Calculated properties

Calculations on a (001) slab of Ru5Pt4 [I4/mmm] (7.6 Å thick) with HSE06 hybrid DFT (remark: doubtful: it includes the strain energy of another functional's geometry) yield a γ_surf of 2.88 J m-2. With HISS, we obtain for a (110) slab of SrY4In5 [P4/mmm] (10.6 Å thick) (remark: doubtful: it includes the strain energy of another functional's geometry) a γ_surf of 0.81 J m-2. Calculations on the (100) surface of IrRh3 [I4/mmm] (3.8 Å film) with r²SCAN+SOC yield a γ_surf of 2.69 J m-2. With HSE12s, we obtain for the (110) surface of MgAg8Sn2 [C2/m] (3.9 Å film) (remark: doubtful: it includes the strain energy of another functional's geometry) a γ_surf of 0.82 J m-2. With SOGGA, we obtain for a (101) slab of Sc2Sb [P4/nmm] (7.3 Å thick) (remark: doubtful: it includes the strain energy of another functional's geometry) a γ_surf of 1.57 J m-2. Calculations on a (001) slab of La2I5 [P21/m] (14.7 Å thick) with r2SCAN meta-GGA yield a γ_surf of 0.09 J m-2. With DFT (PBEsol), we obtain for a (11-20) slab of TbTlSe2 [R-3m] (6.2 Å thick) a γ_surf of 0.71 J m-2. Calculations on the (100) surface of ScCoC2 [P4/nmm] (11.6 Å film) with r2SCAN meta-GGA yield a γ_surf of 2.38 J m-2.